With ωB97X-D3(BJ), we obtain for gaseous Sb(CF3)2⁺ (singlet, rearranged, cation of: bis(trifluoromethyl)antimony) a shortest Sb-C distance of 2.222 Å.

With PBE0-D3(BJ), we obtain for gaseous SbMe2(NHMe) a shortest Sb-C distance (centre to ligand) of 2.150 Å, a longest Sb-C distance (centre to ligand) of 2.160 Å, a Sb-N distance (centre to ligand) of 2.035 Å, an intrinsic atomic orbital charge on the central Sb of 0.88 e and a Bader charge on the central Sb of 1.26 e.